With TM, we obtain for ZnIr$_2$Ge (space group Fm$\bar{3}$m) a density of states within about 0.2 eV of the Fermi energy of 0.404 states/eV per atom.